Computed values

formula; symmetry; case; theory; remark; result
La2Ti2SiO9; C2/m, No. 12; substitutional bismuth on the titanium site (site 1 of 2), sublattice concentration 1/4; DFT (PBEsol); doubtful; "net spin moment of the cell 0.476 μB; largest spin moment on one atom 0.095 μB"
Ni7Si; Fm-3m, No. 225; substitutional germanium on the silicon site, sublattice concentration 1/4; DFT (PBEsol); -; "density of states within about 0.4 eV of the Fermi level 1.289 states/eV per atom; net spin moment of the cell 9.339 μB; largest spin moment on one atom 0.510 μB"
Ca5ZnO6; C2/m, No. 12; -; HSE06 hybrid DFT; -; theoretical band gap 5.1 eV
NdTl3; Pm-3m, No. 221; -; PBEsol+SOC; -; "density of states within about 0.4 eV of the Fermi level 1.871 states/eV per atom; largest spin moment on one atom 3.144 μB; largest orbital moment on one atom, in size 2.498 μB"
KIrS2; R3m, No. 160; (11-20)-oriented surface, 5.5-Å-thick slab; r2SCAN+SOC; -; ionization energy 3.5 eV
Ta4Pt; I4/m, No. 87; -; r2SCAN meta-GGA; -; density of states within about 0.4 eV of the Fermi level 0.708 states/eV per atom
Ni5Si; Pmmn, No. 59; (010)-oriented surface, 10.9-Å-thick slab; HSE03; doubtful: the cells may be in different spin or electronic states, so their differences needn't come from the stated change; "density of states within about 0.2 eV of the Fermi level 0.268 states/eV per atom; spin polarisation near the Fermi level -3.32 %; largest spin moment on one atom 0.840 μB"
ordered Sc0.25In0.5Al0.25N; R-3m, No. 166; neutral oxygen at an interstitial site, 32-atom supercell; DFT-LDA; -; "theoretical widest gap near the Fermi level 1.255 eV; theoretical gap between filled and empty levels 1.255 eV"
DyNbO4; C2/c; -; r2SCAN meta-GGA; -; largest spin moment on one atom 4.926 μB
Pd4GeSe8; R-3m, No. 166; neutral hydrogen at an interstitial site, 26-atom supercell; DFT (PBEsol); -; density of states within about 0.4 eV of the Fermi level 0.417 states/eV per atom
MgCd2S2Te; P3m1, No. 156; -; HSE06 hybrid DFT; -; volume 28 Å³/atom
NbV2; Fd-3m, No. 227; neutral antisite niobium on the vanadium sublattice, 24-atom supercell; r2SCAN+SOC; -; density of states within about 0.4 eV of the Fermi level 1.158 states/eV per atom
ordered Mg0.625Zn0.375; P63/mcm, No. 193; neutral helium at an interstitial site, 32 atoms per supercell, pure elements as reference; PET-MAD-S 1.6 (machine-learned potential); -; defect formation energy 1.4 eV
Rb2PbO3; Pnma, No. 62; substitutional gallium on the lead site, sublattice concentration 1/4; HSE06 hybrid DFT; doubtful; theoretical widest gap near the Fermi level 1.274 eV
Pb2CdSTe2; P-3m1; (11-20) surface, 10.8 Å film; PET-MAD-S 1.6 (machine-learned potential); -; surface energy 0.3 J/m2
NbWMo; -; (110) slab, ~8 Å thick ({10-10} of the parent hexagonal lattice); r2SCAN meta-GGA; -; work function 4.0 eV
Cu2In; Cmcm, No. 63; (001)-oriented surface, 4.3-Å-thick slab; BEEF-vdW; -; work function 4.6 eV
MgAgInSe3; Cm, No. 8; (010)-oriented surface, 4.2-Å-thick slab; HSE12s; -; theoretical smallest direct gap 2.789 eV
Ge3Si6C; Imm2, No. 44; -; DFT-LDA; -; density of states within about 0.4 eV of the Fermi level 0.071 states/eV per atom
La4PtZn3; P4/mmm, No. 123; neutral platinum vacancy defect, 32 atoms per supercell, pure elements as reference; SG4; doubtful: it includes the strain energy of another functional's geometry; defect formation energy 2.2 eV
NaHf3O6; Cm, No. 8; -; DFT (PBEsol); -; theoretical band gap 0.0 eV
ordered Ba0.5Ca0.5PbSn2O6; P4/mmm, No. 123; -; r2SCAN meta-GGA; doubtful; hole mass (harmonic mean over directions) 1.363 m_e
Nb14RuPt; Cmmm, No. 65; -; HSE06 hybrid DFT; -; density of states within about 0.4 eV of the Fermi level 0.769 states/eV per atom
TlNiGaF6; P312, No. 149; -; r2SCAN+rVV10; -; largest spin moment on one atom 1.760 μB